Simulation summary

| Formula | Space group | Case | Functional | Result |
|---|---|---|---|---|
| antiperovskite Sc$_{3}$AlN | - | - | WC | mean density of states in a window of roughly ±0.2 eV centred on E$_{F}$ 0.476 states/eV per atom |
| LaZnAuAg | R3m | - | r²SCAN+SOC | mean density of states in a window of roughly ±0.2 eV centred on E$_{F}$ 0.671 states/eV per atom; average Fermi velocity 4.670 10⁵ m/s |
| palladium monogermanide | P2$_{1}$3 | - | HSE06 | mean density of states in a window of roughly ±0.2 eV centred on E$_{F}$ 0.242 states/eV per atom |
| Zr$_{2}$CoGe | P2$_{1}$/m | - | r2SCAN | mean density of states in a window of roughly ±0.2 eV centred on E$_{F}$ 0.902 states/eV per atom |
| Rh5Ni | P4/mmm | +1% uniaxial strain along [001] | AM05 | mean density of states in a window of roughly ±0.2 eV centred on E$_{F}$ 1.464 states/eV per atom; energy relative to the unstrained structure 1.098 meV/atom; uniaxial tensile stress (negative in compression) 2.645 GPa |
| La2GeSi | Amm2 | - | BEEF-vdW | mean density of states in a window of roughly ±0.2 eV centred on E$_{F}$ 0.935 states/eV per atom; average Fermi velocity 2.874 10⁵ m/s |
| La$_{4}$As$_{3}$Sb | Cmmm | - | PBEsol | mean density of states in a window of roughly ±0.2 eV centred on E$_{F}$ 0.124 states/eV per atom; polycrystalline shear modulus in the Voigt-Reuss-Hill approximation 38.56 GPa; isotropic Young's modulus in the Voigt–Reuss–Hill (VRH) scheme 97.10 GPa; Poisson's ratio (Voigt–Reuss–Hill average) 0.259; aggregate compressional wave velocity V$_{P}$ 4.341 km s⁻¹; S-wave velocity of the polycrystalline material 2.475 km s⁻¹ |
| Hf2Pt2ZnHg | C2/m | +1.6% biaxial strain in the (001) plane, other dimensions held | PBEsol | mean density of states in a window of roughly ±0.2 eV centred on E$_{F}$ 0.398 states/eV per atom; energy relative to the unstrained structure 10.31 meV/atom; average in-plane stress (tensile positive) 5.627 GPa |